formula, symmetry, system, theory, remark, solution energy of Cu relative to bulk Cu [eV]
TiB2 (titanium diboride), P6/mmm, point defect Cu(i), RPBE on r2SCAN geometries, not checked against measurements; may not be converged with the cell's size; it pushes an atom of B off its site, 7.88